First-principles data

formula	method	remark	result
a-InGaZnO_x (In:Ga:Zn = 2:1:3)	hybrid DFT (HSE06)	a learned potential made the glass	share of the highest filled state on In 2 %; share of the highest filled state on Ga 0 %; share of the highest filled state on Zn 15 %; share of the highest filled state on O 83 %
a-InGaZnO_x (In:Ga:Zn = 5:1:3)	hybrid DFT (HSE06)	a learned potential made the glass	share of the highest filled state on In 3 %; share of the highest filled state on Ga 0 %; share of the highest filled state on Zn 9 %; share of the highest filled state on O 88 %
amorphous oxide of indium and scandium, metal atomic ratio 5:1	hybrid DFT (HSE06)	a learned potential made the glass; not checked against measurements	share of the highest filled state on In 5 %; share of the highest filled state on Sc 1 %; share of the highest filled state on O 94 %
amorphous oxide of indium and hafnium, metal atomic ratio 5:1	hybrid DFT (HSE06)	a learned potential made the glass; not checked against measurements	share of the highest filled state on In 6 %; share of the highest filled state on Hf 1 %; share of the highest filled state on O 94 %